Computed values

OSn, sheet
functional: DFT (r2SCAN)
calculated band gap: 3.42 eV

RhPt in R-3m, +1.6% biaxial strain in the (0001) plane, other dimensions held
functional: PET-MAD-S 1.6 (machine-learned potential)
lowest optical phonon at the zone centre (negative if imaginary): 126.1 cm⁻¹

TiGeSi4N8 in F-43m
functional: PET-MAD-S 1.6+D3(BJ) (machine-learned potential)
remark: without LO-TO splitting
top optical phonon: 980 cm-1

SnSi2O6 in C2, +0.5% uniaxial strain along [100]
functional: MACE-MPA-0+D3(BJ) (machine-learned potential)
energy relative to the unstrained cell: 0.051 meV/atom
uniaxial stress, positive in tension: 0.238 GPa

BrCs in Pm-3m, on the lattice of CsI
functional: DFT-PBE
hole mass (harmonic mean over directions): 1.874 m_e

GeSi in P3m1, +2.25% shear strain between [1-100] and [0001]
functional: DFT (LDA)
remark: doubtful: the gap is so narrow that the bands may be inverted
hole mass (harmonic mean over directions): 0.159 m_e

O4TiZr in P2_1
functional: DFT (LDA)
remark: doubtful
hole mass (harmonic mean over directions): 1.617 m_e

Hg3S2Se in P-3m1, on the lattice of Pb3S2Se
functional: PET-OMAD-S (machine-learned potential)
lowest optical phonon at the zone centre (negative if imaginary): -154.9 cm⁻¹

GeO8SiZr2 in I-4, -3% uniaxial strain along [100], other dimensions held
functional: DFT (LDA)
remark: doubtful
mean electron mass: 1.59 m_e

AgInSTe in C2, C2 order
functional: DFT-PBE
volume: 29.7 Å³/atom

W3MoS8 in Imm2, +2% biaxial strain in the (010) plane
functional: DFT-PBE
mean electron mass: 0.53 m_e

CoPtSSe in P-6m2
functional: DFT-PBE
remark: not the ground state
density: 9.482 g/cm³
mean distance to the nearest neighbour: 2.498 Å
lattice constant a: 3.676 Å
lattice constant c: 21.85 Å
mean distance from the Pt site to its 8 nearest neighbours: 2.668 Å

Mg6S3Se2Te in P4/mmm
functional: DFT-PBE
mean electron mass: 0.32 m_e

GeTiO4 in Cmmm
functional: DFT (LDA)
calculated smallest direct gap: 1.089 eV

HfO4Sn in Cm
functional: PET-OMat-S (machine-learned potential)
volume: 14.7 Å³/atom

Mo5N8W3 in P-6m2
functional: PET-OMAD-S (machine-learned potential)
energy of formation: -0.52 eV/atom